DFT results

thermal ALD of Cu on Cu(111) from Cu(dmap)2, then H2O, doses: 10 Pa for 2 s then 100 Pa for 10 s, with 5 s purges, dmap: 1-dimethylamino-2-propoxide by a mean-field microkinetic model on optB88-vdW//rev-vdW-DF2 (worse than guessing on published processes) (remark: this model missed its lab check; the precursor already loosens a ligand as it lands; the model has no sink for the precursor's carbon, so any that stays limits growth; unlimited, CVD-like growth from an endless supply of gas) → net Cu growth per cycle (100 °C) 88 atoms/nm², net Cu growth per cycle (200 °C) 8300 atoms/nm², net Cu growth per cycle (300 °C) 120000 atoms/nm², net Cu growth per cycle (400 °C) 120000 atoms/nm²